{"formula": "DyCu4Be", "sg": "No. 187", "xc": "r2SCAN", "remark": "4f levels left out", "theoretical band gap [eV]": 0.00}
{"formula": "Zn2TeO5", "sg": "No. 15", "xc": "HSE06", "theoretical band gap [eV]": 3.20}
{"formula": "TiV2O4", "sg": "Fd-3m", "xc": "r²SCAN+U", "theoretical band gap [eV]": 1.32}
{"formula": "double perovskite Sr2AlNbO6", "xc": "G0W0 with spin-orbit coupling", "theoretical band gap [eV]": 5.07}
{"formula": "Pd3Pb2Te", "sg": "No. 63", "xc": "r2SCAN", "theoretical band gap [eV]": 0.00}
{"formula": "CuInW2O8", "sg": "No. 15", "xc": "r2SCAN", "theoretical band gap [eV]": 0.82}
{"formula": "orthorhombic perovskite LaInO3", "xc": "HSE06", "theoretical band gap [eV]": 4.31}
{"formula": "Ga24GeSi5O48", "sg": "No. 10", "xc": "r²SCANh", "theoretical band gap [eV]": 4.35}
{"formula": "CsPrSe2", "sg": "No. 166", "xc": "HSE06", "remark": "4f levels left out", "theoretical band gap [eV]": 2.58}
{"formula": "Y5Re2O12", "sg": "No. 12", "xc": "r2SCAN", "theoretical band gap [eV]": 0.18}
{"formula": "SmHfF7", "sg": "No. 4", "xc": "GW (G0W0 from r²SCAN)", "remark": "4f levels left out", "theoretical band gap [eV]": 11.54}
{"formula": "AuIn24As7Se48", "sg": "No. 1", "case": "spin polarisation off", "xc": "r²SCAN+rVV10", "theoretical band gap [eV]": 0.85}
{"formula": "K3Bi2I6Br3", "sg": "No. 14", "xc": "r²SCAN+rVV10", "theoretical band gap [eV]": 2.81}
{"formula": "Sc2Ni3Ge5", "sg": "No. 72", "case": "spin polarisation off", "xc": "r2SCAN", "theoretical band gap [eV]": 0.00}
{"formula": "LaSiO3F", "sg": "No. 190", "xc": "HSE06", "theoretical band gap [eV]": 7.33}
{"formula": "ZnMn2S4", "sg": "No. 141", "xc": "HSE06", "theoretical band gap [eV]": 0.00}